Calculated properties

HfO<sub>8</sub>Sn<sub>3</sub> (P2) by DFT-r2SCAN → lattice parameter along the a axis 4.794 Å, b 5.736 Å, lattice parameter c 5.230 Å, ρ<sub>calc</sub> 7.651 g/cm^3, average distance from each atom to its closest neighbor 2.035 Å, ∠(a, c) of the conventional cell 90.64 deg
Pb3SnSeTe2S (Pmm2), -1.6% biaxial strain in the (001) plane by DFT-HSE06 (remark: doubtful: the cell may not be fully relaxed) → V/N 30.1 A^3/atom
Ru<sub>6</sub>TaTi<sub>5</sub> (Cmmm) by PET-OMat-S (machine-learned potential) → bulk modulus K 211 GPa
Co<sub>5</sub>Ti (F-43m), ε<sub>biax</sub> = +2.25% in the (001) plane by PBEsol+DMFT → long-time d-shell moment in the paramagnet (maximum over sites) 1.352 Bohr magnetons, maximum instantaneous local moment of a d shell 1.771 Bohr magnetons, quasiparticle mass enhancement 1/Z 2.531
beta-dialuminium titanium pentaoxide (Cmcm) by SCAN+rVV10 → harmonic average of the effective mass of holes over crystal directions 1.046 m_0
CdCu<sub>2</sub>GeTe<sub>4</sub> (C2) by DFT-PBEsol → E − E(I-42m ordering) 12.57 meV atom⁻¹
FePdNi (I4mm) by DFT-r2SCAN → total magnetic moment per atom 1.37 Bohr magnetons per atom
divanadium nitride (P4<sub>2</sub>/mnm) by DFT-PBEsol → V/N 10.4 A^3/atom
hexagonal close-packed elemental ruthenium, ε<sub>biax</sub> = +0.8% in the (0001) plane by DFT-r2SCAN → N(E) within ~0.2 eV of E<sub>F</sub> 0.775 states/eV per atom, mean Fermi speed 7.047 10⁵ m/s, E<sub>strained</sub> − E<sub>unstrained</sub> 3.409 meV atom⁻¹, average in-plane stress (tensile positive) 5.175 GPa
GaLa<sub>2</sub>Te (P4/mmm) by r²SCAN+D4 (remark: doubtful: it includes the strain energy of another functional's geometry) → ΔE (vs. Cmcm phase) 72.41 meV atom⁻¹
GeSi (P-4m2), ε<sub>biax</sub> = +1.5% in the (100) plane by DFT-PBEsol → median of the optical transition energies 3.387 eV, E<sub>strained</sub> − E<sub>unstrained</sub> 5.412 meV atom⁻¹, average in-plane stress (tensile positive) 2.660 GPa
CuMo (R-3m) by HISS → calculated band gap 0.00 eV